DFT results

| Formula | System | Method | Remark | Desorption energy [eV] |
|---|---|---|---|---|
| otherwise bare InP(111)A-(2 × 2) surface | reaction H* → H(g) (desorption of a radical) at a surface In atom, with a bare neighbouring P atom, 1.80 nm² surface cell | HSE06-D3(BJ)//r2SCAN+rVV10 | not checked against measurements | 1.17 |